Computed values

With r2SCAN+rVV10, we obtain for Sn ad-cluster of 4 atoms on Ru(0001) (lowest flat-lying form) (remark: the program warned about an electronic state) a shortest Sn-Sn distance within the cluster of 3.08 Å, a shortest distance to a surface Ru atom of 2.68 Å, a net Bader charge on the cluster of 1.09 e, a net Hirshfeld spin moment on the cluster of 0.0 μB and an adhesion energy against the free cluster frozen in this shape (positive if bound) of 12.49 eV.
With r2SCAN+rVV10, we obtain for a cluster of 2 Sn atoms on TiN(111) where the next N layer is replaced in full by NH (lowest flat-lying form) (remark: an idealized termination) a shortest Sn-Sn distance within the cluster of 3.34 Å, a shortest distance to a surface N atom of 2.14 Å, a net Bader charge on the cluster of 2.26 e, a net Hirshfeld spin moment on the cluster of 0.0 μB and an adhesion energy against the free cluster frozen in this shape (positive if bound) of 2.59 eV.